First-principles data

When P-site O in zinc-blende BP in F-43m (under the most favorable growth conditions for the defect) is calculated with r²SCAN with HSE06 band edges, the charge-state +1 formation energy (E_F at the VB maximum) is 3.89 eV, the charge-state 0 formation energy (E_F at the VB maximum) is 4.38 eV and the charge-state -1 formation energy (E_F at the VB maximum) is 6.23 eV.
We ran r2SCAN meta-GGA on Rh3ScSi7(10-11) surface in R-3c (terminated by half a layer of RhSi, with Si, Si, RhSi and Sc beneath) and found that its WF is 4.54 eV.
When S on O's site in Bi2(SeO3)3 in P21/c (site 4e at 0.06 0.05 0.43, in the growth that favours it most) is calculated with r²SCAN with HSE06 band edges (remark: further charges may be stable), the midgap formation energy is 3.23 eV.
When F on O's site next to Hf on Al's site in α-Al2O3 in R-3c is calculated with PBE0, the (2+/1+) charge transition level above the VBM is 6.37 eV, the (1+/0) charge transition level above the VBM is 6.72 eV, the acceptor ionization energy (0/1-) is 7.02 eV and the (1-/2-) charge transition level above the VBM is 7.59 eV.